Calculated properties

We ran LAK on r2SCAN geometries on a Zn atom (neighbours O at 1.94, 1.98, 2.00, 2.20 and 2.27 Å; H at 1.79 Å; nearest metal Ga at 2.88 Å; 1.79 Å from the defect) at interstitial H (charge 0; as H on metal; nearest metals Zn at 1.8 Å, Zn at 1.8 Å, Zn at 2.8 Å, Ga at 3.1 Å and Ga at 3.1 Å) in a-InGaZnO₄ (low density, 5.53 g/cc) (remark: a learned potential made the glass; the structure isn't a minimum in HSE06; this form is never the stable one in HSE06) and found that its l = 0 component of the spin population in the atom's PAW augmentation sphere is -0.013 electrons, its p-projected spin density integrated over the atomic PAW sphere is -0.011 electrons and its atomic d spin population ρ_d within the PAW radius is 0.104 electrons.